When PtAu2Ga6 (Immm) is calculated with r2SCAN, the 400–700 nm absorption cross section per volume of a sphere in water in the small-particle limit is 15 μm²/μm³ and the 700–1350 nm absorption cross section per volume of a sphere in water in the small-particle limit is 3.1 μm²/μm³.

When Y4Rh2Ir (R-3m) is calculated with r2SCAN, the 400–700 nm absorption cross section per volume of a sphere in water in the small-particle limit is 21 μm²/μm³ and the 700–1350 nm absorption cross section per volume of a sphere in water in the small-particle limit is 5.2 μm²/μm³.

We ran r2SCAN on Th2PbC (R-3m) and found that its 400–700 nm absorption cross section per volume of a sphere in water in the small-particle limit is 16 μm²/μm³ and its 700–1350 nm absorption cross section per volume of a sphere in water in the small-particle limit is 5.4 μm²/μm³.

We ran r2SCAN+rVV10 on Cu2SiTe4 (P-42m) and found that its 400–700 nm absorption cross section per volume of a sphere in water in the small-particle limit is 11 μm²/μm³ and its 700–1350 nm absorption cross section per volume of a sphere in water in the small-particle limit is 21 μm²/μm³.

We ran r2SCAN on Sr3Mg7Ag2 (No. 166) and found that its 400–700 nm absorption cross section per volume of a sphere in water in the small-particle limit is 32 μm²/μm³ and its 700–1350 nm absorption cross section per volume of a sphere in water in the small-particle limit is 2.8 μm²/μm³.

We ran r2SCAN+rVV10 on La3Bi2Te (No. 71) and found that its 400–700 nm absorption cross section per volume of a sphere in water in the small-particle limit is 11 μm²/μm³ and its 700–1350 nm absorption cross section per volume of a sphere in water in the small-particle limit is 3.8 μm²/μm³.

We ran r2SCAN on MgAu2Zn4 (No. 166) and found that its 400–700 nm absorption cross section per volume of a sphere in water in the small-particle limit is 17 μm²/μm³ and its 700–1350 nm absorption cross section per volume of a sphere in water in the small-particle limit is 1.7 μm²/μm³.

When La2NiGa (P21/m) is calculated with r2SCAN, the 400–700 nm absorption cross section per volume of a sphere in water in the small-particle limit is 18 μm²/μm³ and the 700–1350 nm absorption cross section per volume of a sphere in water in the small-particle limit is 5.0 μm²/μm³.